Simulation summary

amorphous In-Ga-Zn oxide (In:Ga:Zn = 2:3:1), O atom (bonded to 3 In and 1 Ga; 3.14 Å from the defect) at interstitial H (charge -1; as a hydroxyl; nearest metals Ga at 2.4 Å, Zn at 2.6 Å, In at 2.8 Å, Ga at 3.0 Å and Ga at 3.1 Å) / r2SCAN (remark: such values missed their lab check; a learned potential made the glass; metals trap two of the electrons, and in HSE06 such forms are almost never as stable as charge +1; includes a lasting rearrangement of the glass) / oxygen-17 quadrupolar coupling C_Q: 1.47 MHz / electric field gradient asymmetry parameter: 0.52